DFT results

With r2SCAN shifted to the HSE06 gap, we obtain for CsNS2O4F2 (P21/c) a threshold energy for direct absorption of 1 per micrometer of 8.13 eV, a computed blueshift of the absorption onset from the bandgap of 0.49 eV, a threshold energy for direct absorption of 10 per micrometer of 8.18 eV, an absorption coefficient at 589 nm from direct transitions of 0.00 per μm and a photovoltaic efficiency limit of a 0.5 μm film from direct optical transitions of 0.0 %.